Calculated properties

Crystal, Case, Theory, Remark, Result
N substituting for O near the interface of Al₂O₃ on Al₀.₂₅Ga₀.₇₅N(0001), "0.7 Å into the amorphous Al2O3 from interface 1, the Ga face, (0001), of Al0.25Ga0.75N against Al2O3, at a site bonded to 2 Al + 1 Ga", DFT (r2SCAN), one site in one model; a lower electronic state wasn't relaxed; the same calculation in HSE06 missed its lab check, effective correlation energy U (charge +2) 0.34 eV
N_O near the SiO₂/Al₀.₂₅Ga₀.₇₅N polar-face interfaces, "5.6 Å into the amorphous SiO2 from interface 1, the metal face, (0001), of Al0.25Ga0.75N against SiO2, at a site bonded to 2 Si", DFT (r2SCAN), one site in one model; the same calculation in HSE06 missed its lab check, effective correlation energy U (charge 0) 2.13 eV
interstitial H near the interface of HfO2/SiO2 on Si(001) (model 2), "0.6 Å into the Si from interface 4, the lower (001) face of Si against SiO2, bonded to 1 O at charge +1, bonded to 1 Hf + 1 Si at charge -1", DFT (r2SCAN), one site in one model; its depth differs with its charge; the same calculation in HSE06 missed its lab check, effective correlation energy U (charge 0) -1.41 eV
In on P's site near the interface of Al2O3 on In-terminated InP(001), "7.8 Å into the InP from interface 2, the lower cation-terminated (001) face of InP against Al2O3, at a site bonded to 4 In", HISS, one site in one model; includes a wider rearrangement of the stack; its depth differs with its charge; the same calculation in HSE06 missed its lab check, effective correlation energy U (charge +3) -0.24 eV
a Ga vacancy near the interface of pseudomorphic Al0.5Ga0.5N on GaN(0001), "1.6 Å into the Al0.5Ga0.5N from interface 1, the Ga face, (0001), of GaN against Al0.5Ga0.5N, at a site bonded to 4 N", hybrid DFT (HSE06), one site in one model; a broken-symmetry spin state; this method missed its lab check, effective correlation energy U (charge 0) 0.73 eV
As vacancy near the interface of Al₂O₃ on As-terminated In₀.₅Ga₀.₅As(001), "3.8 Å into the In0.5Ga0.5As from interface 1, the upper As-terminated (001) face of In0.5Ga0.5As against Al2O3, at a site bonded to 2 Ga + 2 In", HISS, one site in one model; the defect moves or rebonds away from this site; includes a wider rearrangement of the stack; not converged with the cell's size; the same calculation in HSE06 missed its lab check, effective correlation energy U (charge -2) -0.73 eV
O_i near the a-HfO₂/a-InGaZnO₄ interface, "3.8 Å into the amorphous HfO2 from interface 1, bonded to 3 Hf at charge +2, bonded to 1 Ga + 2 Hf + 1 In at charge -2", hybrid DFT (HSE06), one site in one model; the defect moves or rebonds away from this site; not converged with the cell's size; this method missed its lab check, effective correlation energy U (charge +1) -0.95 eV
interstitial H near the Ge(110)/GeO₂ interface, "4.8 Å into the amorphous GeO2 from interface 2, bonded to 1 O at charge +1, bonded to 1 O at charge -1", HISS, "one site in one model; the H stays a proton, with its electrons on the stack's own atoms; its depth differs with its charge; the same calculation in HSE06 missed its lab check", effective correlation energy U (charge 0) -0.91 eV
C interstitial near the nitrided SiO₂/4H-SiC interface on the polar faces, "0.6 Å into the amorphous SiO2 from interface 2, the C face, (000-1), of 4H-SiC against nitrided SiO2, bonded to 1 C + 1 O at charge +2, bonded to 1 C + 1 O + 1 Si at charge -2", hybrid DFT (HSE06), one site in one model; includes a wider rearrangement of the stack; this method missed its lab check, effective correlation energy U (charge +1) -0.61 eV
an As vacancy near the interface of Al2O3 on Ga-terminated GaAs(001), "7.6 Å into the GaAs from interface 1, the upper cation-terminated (001) face of GaAs against Al2O3, at a site bonded to 4 Ga", TASK, one site in one model; the defect moves or rebonds away from this site; not converged with the cell's size; the same calculation in HSE06 missed its lab check, effective correlation energy U (charge -1) 0.81 eV; effective correlation energy U (charge -2) -0.62 eV
N vacancy near the Si₃N₄/polar-GaN interfaces, "3.7 Å into the amorphous Si3N4 from interface 2, the N face, (000-1), of GaN against Si3N4, at a site bonded to 3 Si", HISS, one site in one model; includes a wider rearrangement of the stack; not converged with the cell's size; the same calculation in HSE06 missed its lab check, effective correlation energy U (charge +2) 0.55 eV
an In vacancy near the interface of HfO2 on In-terminated InAs(001), "1.0 Å into the InAs from interface 2, the lower cation-terminated (001) face of InAs against HfO2, at a site bonded to 2 As + 2 O", TASK, one site in one model; the defect moves or rebonds away from this site; the same calculation in HSE06 missed its lab check, effective correlation energy U (charge +2) -0.45 eV; effective correlation energy U (charge +1) 0.87 eV; effective correlation energy U (charge 0) -0.07 eV
N on O's site near the interface of monoclinic HfO2(001) on amorphous SiO2, "0.5 Å into the monoclinic HfO2 from interface 2, at a site bonded to 2 Hf + 1 Si", DFT (r2SCAN), one site in one model; involves a charge at which the stack's own anions bond to each other; the same calculation in HSE06 missed its lab check, effective correlation energy U (charge +1) -0.19 eV; effective correlation energy U (charge 0) 1.35 eV
O_i near the a-Al₂O₃/a-In₃GaZn₂O₈ interface, "1.4 Å into the amorphous Al2O3 from interface 2, bonded to 1 Al + 2 O at charge +2, bonded to 3 Al + 1 In at charge -2", DFT (r2SCAN), one site in one model; the same calculation in HSE06 missed its lab check, effective correlation energy U (charge 0) 1.32 eV
O vacancy in the near-interface region of amorphous HfO₂ on a single WSe₂ layer, "6.3 Å into the amorphous HfO2 from interface 1, at a site bonded to 3 Hf", TASK, one site in one model; a nearby site is lower; a lower state of another sort isn't counted; includes a wider rearrangement of the stack; not converged with the cell's size; a lower structure may be missing; the same calculation in HSE06 missed its lab check, effective correlation energy U (charge +1) -0.21 eV
O_i near the a-HfO₂/a-In₂O₃ interface, "0.3 Å into the amorphous HfO2 from interface 2, bonded to 1 Hf + 2 O at charge +2, bonded to 3 Hf at charge -2", TASK, one site in one model; not converged with the cell's size; its depth differs with its charge; the same calculation in HSE06 missed its lab check, effective correlation energy U (charge 0) 1.47 eV